Computed values

- alpha-quartz SiO2, zirconium–nitrogen complex (Zr_Si–N_O): PBE0 E_bind for N_O⁺ + Zr_Si⁰ ⇌ (N_O–Zr_Si)⁺ (energy released on pairing) 0.12 eV, E_bind for N_O⁰ + Zr_Si⁰ ⇌ (N_O–Zr_Si)⁰ (energy released on pairing) -0.34 eV, E_bind for N_O⁻ + Zr_Si⁰ ⇌ (N_O–Zr_Si)⁻ (energy released on pairing) -0.16 eV
- monoclinic HfO2 (P21/c), Sn on Hf's site next to Sr on Hf's site: hybrid DFT (HSE06) (remark: the host may rearrange around Sn_Hf–Sr_Hf(0); the host may rearrange around Sr_Hf(0)) E_bind for neutral defects (energy released on pairing) 0.43 eV
- rhombohedral AlLaO3, vacancy–fluorine complex (Vac_Al–F_O): hybrid DFT (HSE06) (remark: the host may rearrange around F_O–v_Al(+1)) E_bind for F_O⁺ + Vac_Al⁰ ⇌ (F_O–Vac_Al)⁺ (energy released on pairing) 0.99 eV
- wurtzite GaN, phosphorus–magnesium complex (P_N–Mg_Ga): hybrid DFT (HSE06) (remark: Mg_Ga–P_N(+5) may not be converged; Mg_Ga–P_N can rearrange into a lower defect) E_bind for Mg_Ga⁰ + P_N⁺ + 4 h⁺ ⇌ (Mg_Ga–P_N)⁵⁺ (energy released on pairing) 3.76 eV
- 4H-SiC, hydrogen–phosphorus complex (H_i–P_C): hybrid DFT (HSE06) E_bind for P_C⁺ + H_i⁺ ⇌ (P_C–H_i)²⁺ (energy released on pairing) -0.34 eV, E_bind for P_C⁺ + H_i⁻ ⇌ (P_C–H_i)⁰ (energy released on pairing) 0.93 eV
- monoclinic ZrO2, hydrogen–vacancy complex (H_i–Vac_O): DFT (r2SCAN) (remark: the atom fills the vacancy) E_bind for Vac_O⁰ + H_i⁺ ⇌ (Vac_O–H_i)⁺ (energy released on pairing) 2.76 eV, E_bind for Vac_O⁺ + H_i⁻ ⇌ (Vac_O–H_i)⁰ (energy released on pairing) 1.82 eV
- rutile SnO2 (P42/mnm), vacancy–tantalum complex (Vac_Sn–Ta_Sn): hybrid DFT (HSE06) (remark: Ta_Sn–v_Sn(+1) can rearrange into a lower defect; the host may rearrange around Ta_Sn–v_Sn(+1); Ta_Sn–v_Sn can rearrange into a lower defect; v_Sn(0) can rearrange into a lower defect; the host may rearrange around v_Sn(0); v_Sn can rearrange into a lower defect) E_bind for Ta_Sn⁺ + Vac_Sn⁰ ⇌ (Ta_Sn–Vac_Sn)⁺ (energy released on pairing) 1.49 eV
- alpha-Al2O3 (R-3c), vacancy–carbon complex (Vac_O–C_Al): DFT (r2SCAN) (remark: C_Al–v_O(+3) may not be converged; C_Al–v_O can rearrange into a lower defect) E_bind for C_Al⁺ + Vac_O²⁺ ⇌ (C_Al–Vac_O)³⁺ (energy released on pairing) 0.49 eV
- ordered Hf0.5Zr0.5O2 (Pc), tungsten–aluminum complex (W_Hf–Al_Zr), chemically ordered alloy: DFT (r2SCAN) E_bind for Al_Zr⁰ + W_Hf²⁺ ⇌ (Al_Zr–W_Hf)²⁺ (energy released on pairing) 0.41 eV, E_bind for Al_Zr⁻ + W_Hf²⁺ ⇌ (Al_Zr–W_Hf)⁺ (energy released on pairing) 0.67 eV, E_bind for Al_Zr⁻ + W_Hf⁺ ⇌ (Al_Zr–W_Hf)⁰ (energy released on pairing) 0.39 eV, E_bind for Al_Zr⁻ + W_Hf⁰ ⇌ (Al_Zr–W_Hf)⁻ (energy released on pairing) 0.06 eV, E_bind for Al_Zr⁻ + W_Hf⁻ ⇌ (Al_Zr–W_Hf)²⁻ (energy released on pairing) 0.11 eV, E_bind for Al_Zr⁻ + W_Hf²⁻ ⇌ (Al_Zr–W_Hf)³⁻ (energy released on pairing) 0.06 eV
- wurtzite ZnO (P63mc), Cu on Zn's site next to F on O's site: DFT (r2SCAN) E_bind for Cu_Zn⁰ + F_O⁺ ⇌ (Cu_Zn–F_O)⁺ (energy released on pairing) 0.39 eV
- monoclinic Ga2O3, sulfur–iron complex (S_O–Fe_Ga): PBE0 E_bind for Fe_Ga⁰ + S_O²⁺ ⇌ (Fe_Ga–S_O)²⁺ (energy released on pairing) 0.07 eV, E_bind for Fe_Ga⁰ + S_O⁰ ⇌ (Fe_Ga–S_O)⁰ (energy released on pairing) 0.00 eV, E_bind for Fe_Ga⁻ + S_O⁰ ⇌ (Fe_Ga–S_O)⁻ (energy released on pairing) 0.18 eV
- diamond cubic Si (Fd-3m), silicon–germanium complex (Si_i–Ge_Si): hybrid DFT (HSE06) E_bind for Ge_Si⁰ + Si_i²⁺ ⇌ (Ge_Si–Si_i)²⁺ (energy released on pairing) 0.02 eV, E_bind for Ge_Si⁰ + Si_i⁰ ⇌ (Ge_Si–Si_i)⁰ (energy released on pairing) 0.09 eV, E_bind for Ge_Si⁰ + Si_i⁻ ⇌ (Ge_Si–Si_i)⁻ (energy released on pairing) 0.06 eV
- HfSiO4 (I41/amd), P on Si's site next to a vacancy of Hf: PBE0 (remark: P_Si–v_Hf can rearrange into a lower defect) E_bind for P_Si⁺ + Vac_Hf²⁻ ⇌ (P_Si–Vac_Hf)⁻ (energy released on pairing) 1.22 eV
- zincblende GaAs (F-43m), indium–beryllium complex (In_Ga–Be_Ga): hybrid DFT (HSE06) E_bind for Be_Ga⁻ + In_Ga⁰ ⇌ (Be_Ga–In_Ga)⁻ (energy released on pairing) 0.03 eV
- diamond-cubic Ge (Fd-3m), tin–tin complex (Sn_Ge–Sn_Ge): hybrid DFT (HSE06) E_bind for Fermi energy at the valence band edge (energy released on pairing) -0.10 eV, E_bind for Fermi energy at mid-gap (energy released on pairing) -0.10 eV, E_bind for Fermi energy at the conduction band edge (energy released on pairing) -0.10 eV, E_bind for neutral defects (energy released on pairing) -0.10 eV
- beta-Si3N4, hydrogen–phosphorus complex (H_i–P_Si): hybrid DFT (HSE06) (remark: some electrons of P_Si–H_i(-4) may be the host's own; P_Si–H_i(-4) may not be converged; some electrons of P_Si(-3) may be the host's own) E_bind for Fermi energy at the conduction band edge (energy released on pairing) 0.14 eV
- hexagonal La2O3, hydrogen–hafnium complex (H_i–Hf_La): hybrid DFT (HSE06) E_bind for Fermi level at the host's own trapped hole's level (energy released on pairing) 0.40 eV, E_bind for Fermi energy at mid-gap (energy released on pairing) 0.40 eV
- w-AlN, nitrogen–nitrogen complex (N_i–N_i): hybrid DFT (HSE06) E_bind for N_i⁺ + N_i⁺ ⇌ (N_i–N_i)²⁺ (energy released on pairing) 1.92 eV, E_bind for N_i⁰ + N_i⁺ ⇌ (N_i–N_i)⁺ (energy released on pairing) 2.08 eV, E_bind for N_i⁰ + N_i⁰ ⇌ (N_i–N_i)⁰ (energy released on pairing) 1.62 eV, E_bind for N_i⁻ + N_i⁰ ⇌ (N_i–N_i)⁻ (energy released on pairing) 0.91 eV, E_bind for N_i⁻ + N_i⁻ ⇌ (N_i–N_i)²⁻ (energy released on pairing) 0.17 eV
- zincblende Si0.5Ge0.5, vacancy–arsenic complex (Vac_Si–As_Si), chemically ordered alloy: hybrid DFT (HSE06) (remark: As_Si–v_Si(-3) can rearrange into a lower defect) E_bind for As_Si⁺ + Vac_Si³⁻ + e⁻ ⇌ (As_Si–Vac_Si)³⁻ (energy released on pairing) 1.15 eV
- bixbyite In2O3 (Ia-3), magnesium–aluminum complex (Mg_In–Al_In): PBE0 (remark: the host may rearrange around Al_In–Mg_In(+1)) E_bind for Al_In⁺ + Mg_In⁰ ⇌ (Al_In–Mg_In)⁺ (energy released on pairing) 0.19 eV
- InGaZnO4 (P2/m), Al on Zn's site next to interstitial F, an ordered alloy: DFT (r2SCAN) (remark: the host may rearrange around Al_Zn–F_i(+1); F_i can rearrange into a lower defect) E_bind for Al_Zn⁺ + F_i⁰ ⇌ (Al_Zn–F_i)⁺ (energy released on pairing) 0.38 eV